Calculated properties

At the PBE+U level, Ag1 Mn1 Na2 O3 [No. 136] shows an energy of formation of -1.45 eV/atom.